First-principles data

* Ti₂InN MAX phase: r2SCAN meta-GGA bulk modulus 150 GPa
* wurtzite-stannite Cu2CdGeS4 [Pmn21]: r2SCAN meta-GGA bulk modulus 76 GPa